{"formula": "monoclinic In2AlGaSbAs3", "sg": "Cm", "xc": "r2SCAN meta-GGA", "ρ_calc [g/cm^3]": 5.158, "mean nearest-neighbour (NN) spacing [angstrom]": 2.529, "a [angstrom]": 14.01, "unit cell dimension b [angstrom]": 4.254, "cell length c [angstrom]": 7.376, "conventional-cell β [deg]": 99.68}
{"formula": "trigonal YSc2C2", "sg": "P-3m1", "xc": "r2SCAN meta-GGA", "ρ_calc [g/cm^3]": 3.682, "mean nearest-neighbour (NN) spacing [angstrom]": 2.306, "average distance from Y to its 3 nearest neighbors [angstrom]": 2.581, "average distance from Sc to its 3 nearest neighbors [angstrom]": 2.237}
{"formula": "monoclinic BaCu2SiTe3Se", "sg": "Cm", "xc": "GGA-PBEsol", "ρ_calc [g/cm^3]": 5.880, "mean nearest-neighbour (NN) spacing [angstrom]": 2.546, "a [angstrom]": 9.510, "unit cell dimension b [angstrom]": 9.480, "cell length c [angstrom]": 6.266, "conventional-cell β [deg]": 131.1}
{"formula": "Cs2AgAuCd2Se4", "sg": "C2/m", "xc": "r2SCAN meta-GGA", "ρ_calc [g/cm^3]": 5.870, "mean nearest-neighbour (NN) spacing [angstrom]": 2.762, "a [angstrom]": 14.57, "unit cell dimension b [angstrom]": 6.641, "cell length c [angstrom]": 6.498, "conventional-cell β [deg]": 90.04}
{"formula": "orthorhombic Zr4RuCu", "sg": "Cmmm", "xc": "r2SCAN meta-GGA", "ρ_calc [g/cm^3]": 7.640, "mean nearest-neighbour (NN) spacing [angstrom]": 2.832, "a [angstrom]": 4.627, "unit cell dimension b [angstrom]": 10.76, "cell length c [angstrom]": 4.622, "mean Ru-site bond distance (CN = 8) [angstrom]": 2.834}
{"formula": "cubic Li3SbO4", "sg": "P-43n", "xc": "GGA-PBEsol", "ρ_calc [g/cm^3]": 3.908, "mean nearest-neighbour (NN) spacing [angstrom]": 1.953, "a [angstrom]": 5.599, "average distance from Li to its 4 nearest neighbors [angstrom]": 2.049}
{"formula": "AuCu5Sn2", "sg": "I4/mmm", "xc": "r2SCAN meta-GGA", "ρ_calc [g/cm^3]": 10.43, "mean nearest-neighbour (NN) spacing [angstrom]": 2.744, "a [angstrom]": 5.631, "cell length c [angstrom]": 7.552, "mean Sn-site bond distance (CN = 12) [angstrom]": 2.768}
{"formula": "Mg2Hg2Te3Se", "sg": "Fmm2", "xc": "HSE06 hybrid DFT", "ρ_calc [g/cm^3]": 5.779, "mean nearest-neighbour (NN) spacing [angstrom]": 2.700, "a [angstrom]": 9.079, "unit cell dimension b [angstrom]": 9.109, "cell length c [angstrom]": 12.67, "average distance from Te to its 4 nearest neighbors [angstrom]": 2.812}
{"formula": "trigonal In2GaAlAs4", "sg": "P3m1", "xc": "r2SCAN meta-GGA", "ρ_calc [g/cm^3]": 5.076, "mean nearest-neighbour (NN) spacing [angstrom]": 2.520, "a [angstrom]": 4.150, "cell length c [angstrom]": 13.73, "mean As-site bond distance (CN = 4) [angstrom]": 2.554}
{"formula": "LiTaRuGe", "sg": "F-43m", "xc": "r2SCAN meta-GGA", "ρ_calc [g/cm^3]": 10.67, "mean nearest-neighbour (NN) spacing [angstrom]": 2.634, "a [angstrom]": 6.083, "mean Ge-site bond distance (CN = 8) [angstrom]": 2.634}
{"formula": "tetragonal Lu2Zr2Ag", "sg": "I4/mmm", "xc": "r2SCAN meta-GGA", "ρ_calc [g/cm^3]": 8.960, "mean nearest-neighbour (NN) spacing [angstrom]": 3.118, "a [angstrom]": 3.320, "cell length c [angstrom]": 21.54, "mean Lu-site bond distance (CN = 12) [angstrom]": 3.230}
{"formula": "rhombohedral NaClF2", "sg": "R-3m", "xc": "r2SCAN meta-GGA", "ρ_calc [g/cm^3]": 2.388, "mean nearest-neighbour (NN) spacing [angstrom]": 1.997, "a [angstrom]": 3.684, "cell length c [angstrom]": 17.12, "mean Na-site bond distance (CN = 6) [angstrom]": 2.337}
{"formula": "In5GaSb6", "sg": "P3m1", "xc": "r2SCAN meta-GGA", "ρ_calc [g/cm^3]": 5.559, "mean nearest-neighbour (NN) spacing [angstrom]": 2.793, "a [angstrom]": 4.576, "cell length c [angstrom]": 22.64, "mean Sb-site bond distance (CN = 4) [angstrom]": 2.812}
{"formula": "tetragonal HfZrGe2", "sg": "P4/mmm", "xc": "GGA-PBEsol", "ρ_calc [g/cm^3]": 8.805, "mean nearest-neighbour (NN) spacing [angstrom]": 2.694, "a [angstrom]": 3.811, "cell length c [angstrom]": 5.388, "mean Ge-site bond distance (CN = 6) [angstrom]": 2.695}
{"formula": "tetragonal RbBa2SbO", "sg": "P4/mmm", "xc": "HSE06 hybrid DFT", "ρ_calc [g/cm^3]": 5.187, "mean nearest-neighbour (NN) spacing [angstrom]": 2.935, "a [angstrom]": 5.420, "cell length c [angstrom]": 5.426, "mean Rb-site bond distance (CN = 2) [angstrom]": 2.713}
{"formula": "trigonal NbTiMoS6", "sg": "P3m1", "xc": "r²SCAN+D3(BJ)", "ρ_calc [g/cm^3]": 4.241, "mean nearest-neighbour (NN) spacing [angstrom]": 2.433, "a [angstrom]": 3.276, "cell length c [angstrom]": 18.07, "mean Nb-site bond distance (CN = 6) [angstrom]": 2.458}
{"formula": "tetragonal NbTi2Ru3", "sg": "P4/mmm", "xc": "r2SCAN meta-GGA", "ρ_calc [g/cm^3]": 9.173, "mean nearest-neighbour (NN) spacing [angstrom]": 2.666, "a [angstrom]": 3.086, "cell length c [angstrom]": 9.351, "mean Nb-site bond distance (CN = 14) [angstrom]": 2.894}
{"formula": "LuNbO4", "sg": "C2/m", "xc": "r2SCAN meta-GGA", "ρ_calc [g/cm^3]": 6.213, "mean nearest-neighbour (NN) spacing [angstrom]": 1.960, "a [angstrom]": 13.28, "unit cell dimension b [angstrom]": 3.954, "cell length c [angstrom]": 7.048, "conventional-cell β [deg]": 106.6}
{"formula": "cubic Mg3ZrCu4", "sg": "Im-3m", "xc": "r2SCAN meta-GGA", "ρ_calc [g/cm^3]": 5.454, "mean nearest-neighbour (NN) spacing [angstrom]": 2.745, "a [angstrom]": 6.339, "mean Cu-site bond distance (CN = 8) [angstrom]": 2.745}
{"formula": "monoclinic NbTiMo2Si4", "sg": "Pm", "xc": "r2SCAN meta-GGA", "ρ_calc [g/cm^3]": 6.353, "mean nearest-neighbour (NN) spacing [angstrom]": 2.519, "a [angstrom]": 4.857, "unit cell dimension b [angstrom]": 3.992, "cell length c [angstrom]": 6.003, "conventional-cell β [deg]": 91.69}
{"formula": "monoclinic SrCdH2O2F2", "sg": "Pm", "xc": "r2SCAN meta-GGA", "ρ_calc [g/cm^3]": 4.358, "mean nearest-neighbour (NN) spacing [angstrom]": 1.521, "a [angstrom]": 4.976, "unit cell dimension b [angstrom]": 3.658, "cell length c [angstrom]": 5.695, "conventional-cell β [deg]": 90.86}
{"formula": "rhombohedral Y3N2", "sg": "R-3m", "xc": "r2SCAN meta-GGA", "ρ_calc [g/cm^3]": 5.285, "mean nearest-neighbour (NN) spacing [angstrom]": 2.398, "a [angstrom]": 3.488, "cell length c [angstrom]": 26.37, "average distance from the Y site to its first coordination shell [angstrom]": 2.432}
{"formula": "defect chalcopyrite ZnGa2Se4", "sg": "I-4", "xc": "GGA-PBEsol", "ρ_calc [g/cm^3]": 5.252, "mean nearest-neighbour (NN) spacing [angstrom]": 2.427, "a [angstrom]": 5.505, "cell length c [angstrom]": 10.87, "average distance from Ga to its 4 nearest neighbors [angstrom]": 2.424, "measured": "density = 5.21 g/cm³ (defect chalcopyrite, structure type marked uncertain), a = 5.49, c = 10.9 Å"}
{"formula": "orthorhombic BaAg2AlSn", "sg": "Imm2", "xc": "r2SCAN meta-GGA", "ρ_calc [g/cm^3]": 6.512, "mean nearest-neighbour (NN) spacing [angstrom]": 2.848, "a [angstrom]": 4.676, "unit cell dimension b [angstrom]": 4.795, "cell length c [angstrom]": 11.35, "mean Al-site bond distance (CN = 5) [angstrom]": 2.721}